First-principles data

Compound & System & Theory & Remark & Adsorption energy of the intact molecule, negative when bound [eV] \\
\hline
bare W(110) & (cyclopentadienyl)tris(dimethylamido)hafnium adsorbed on a full inhibitor layer of CF3COOH (bound by CF3COOH → C2OF3* + O* + ½ H2; 3.4 per nm²), 1.48 nm² cell & rev-vdW-DF2//r2SCAN+rVV10 & not checked against measurements; the adsorbed precursor is ionized, so this holds only at about one per cell & -1.15 \\
methylated a-SiO$_2$ slab modeling SiOCH, bearing 2.8 Si-CH$_3$ groups and 1.4 OH groups per nm² & butanethiol adsorbed, 1.45 nm² periodic slab model & optB88-vdW//r2SCAN+rVV10 & not checked against measurements; one patch of a glass that a learned potential made; the slab may have a lower form & -0.96 \\
TiN(100) (clean surface) & 1-octanethiol adsorbed, 1.78 nm² periodic slab model & r2SCAN+rVV10 & not checked against measurements & -1.51 \\
bare Mo(110) surface & bis(ethylcyclopentadienyl)ruthenium adsorbed on a full inhibitor layer of butanal (bound by butanal → C4H7O* + ½ H2; 5.9 per nm²), less one molecule per cell,, 1.54 nm² periodic slab model & rev-vdW-DF2//r2SCAN+rVV10 & not checked against measurements & -0.61 \\
bare Cu(111) & MoOF4 adsorbed, 0.88 nm² cell & rev-vdW-DF2//r2SCAN+rVV10 & this method missed its lab check on desorption & -0.53 \\
non-crystalline Al$_2$O$_3$ with 7.2 surface OH groups per square nanometer & MoCl5 adsorbed, 1.11 nm² periodic slab model & r2SCAN+rVV10 & not checked against measurements; includes a rearrangement of the surface; one patch of a glass that a learned potential made; the reference surface relaxed to a lower form; the slab has a lower form & -1.99 \\
bare Ru(0001) & bis(ethylcyclopentadienyl)ruthenium adsorbed on a full inhibitor layer of 1,2-ethanedithiol (bound by ethanedithiol → C2H5S2* + ½ H2; 3.2 per nm²), less one molecule per cell,, 1.57 nm² cell & optB88-vdW//r2SCAN+rVV10 & not checked against measurements & -1.41 \\
(001)-oriented monoclinic HfO$_2$ with an aminated surface of 3.8 NH$_2$ bridges and 3.8 OH bridges per nm² & aniline adsorbed, 1.06 nm² periodic slab model & r2SCAN+rVV10 & not checked against measurements; the slab has a lower form & -1.02 \\
amorphous Si3N4 with 4.3 NH2 and 4.3 NH per nm² & trimethylaluminium adsorbed, 1.16 nm² cell & rev-vdW-DF2//r2SCAN+rVV10 & not checked against measurements; one patch of a glass that a learned potential made; the slab has a lower form & -1.47 \\